* Al2O6Sr3 (101) [I4/mmm], thickness t = 7.4 Å: HSE06 conduction band minimum below the vacuum level 1.7 eV